Simulation summary

crystal; symmetry; case; functional; remark; result
MgFeAlO4(001) surface; P4_122, no. 91; outermost layer a half-occupied layer of Mg, subsurface O, from the bulk band edges; r2SCAN+U; -; electron affinity 3.42 eV
α-AlF3; R-3c, no. 167; aluminum-site vacancy; HSE06; further charges may be stable; "transition level above valence band (+2/+1) 0.96 eV; transition level below conduction band (+2/+1) 9.56 eV; transition level above valence band (+1/0) 1.69 eV; transition level below conduction band (+1/0) 8.83 eV; transition level above valence band (0/-1) 2.90 eV; transition level below conduction band (0/-1) 7.62 eV"
Ba3Y2O6(101) surface; I4/mmm, no. 139; outermost layer O, subsurface Y, from the bulk band edges; HSE06; -; ionization potential 4.60 eV
Ag2B2Se3S; C2; (001) surface, ending in half a plane of S over B; r²SCAN; -; outer atoms move out from slab middle (S) 0.06 Å
B1 YTe(111) surface; -; outermost layer a half-occupied layer of Y, subsurface Te; r2SCAN+rVV10; -; surface energy 1.11 J/m²
Sr2Si2Se5; P21/c; F on Se's site, site 4e at 0.33 0.51 0.29, in the growth that favours it most; r2SCAN+rVV10 with HSE06 band edges; -; formation energy with Fermi level in mid gap 1.09 eV
In4As3P; Pmm2, no. 25; arsenic–indium anti-site defect pair, charge: 0; r2SCAN+rVV10; -; energy to exchange two nearby atoms 2.90 eV
Na2AgAs(110) surface; Cmcm, no. 63; outermost layer Na, subsurface As, from the bulk band edges; r²SCAN; -; electron affinity 2.10 eV
Ti2Ru3As2; R3m; interstitial H; DD-RSH-CAM; further charges may be stable; "transition level above valence band (+1/-1) 0.52 eV; transition level below conduction band (+1/-1) 0.04 eV"
Ag3AuSeS; I2_13, no. 199; sulfur-on-selenium antisite, under the most favorable growth conditions for the defect; r2SCAN with HSE06 band edges; -; formation energy with Fermi level at valence band top (charge 0) -0.01 eV
hexagonal BN; -; pair made of a carbon atom occupying a nitrogen lattice site and a boron-on-nitrogen antisite; r²SCAN; B_N–C_N(-3) may not be converged; binding energy (positive if they attract) (B_N(-2) + C_N(-1) → B_N–C_N(-3)) -1.79 eV
Mg2RhPt(111) surface; Fm-3m, no. 225; outermost layer a half-occupied layer of Pt, subsurface Mg; r²SCAN; -; outer atoms move out from slab middle (Pt) -0.34 Å
CaAgSbTe3; P2_1/m, no. 11; cobalt atom occupying an antimony lattice site; HSE06; further charges may be stable; "transition level above valence band (-1/-2) 0.86 eV; transition level below conduction band (-1/-2) 0.36 eV"
CsNaTiO3; Cmcm, no. 63; interstitial hydrogen; r2SCAN with HSE06 band edges; -; emission width at 300 K (hole capture at charge 0) 0.64 eV
CaFe2As2; I4/mmm; (101) surface, ending in As over Fe; r²SCAN; -; outer atoms move out from slab middle (As) 0.07 Å
(V0.25Fe0.75)2O3; R-3c, no. 167; substitutionally disordered alloy; r2SCAN+U; -; "mean nearest neighbour distances (V–O) 2.01 Å; mean nearest neighbour distances (Fe–O) 2.04 Å"